Calculated properties

Compound & Symmetry & Method & Shear modulus [GPa] & Young's modulus [GPa] \\
\hline
cubic CoCu$_2$O$_4$ & Fd-3m & r2SCAN+U & 65 & 175 \\
Mg2MnWO6 & No. 146 & r2SCAN+U & 69 & 178 \\
cubic AlFe$_2$Si & Pm-3m & DFT-r2SCAN & 142 & 355 \\
orthorhombic Rh$_4$La$_3$P$_4$ & Immm & DFT-r2SCAN & 67 & 173 \\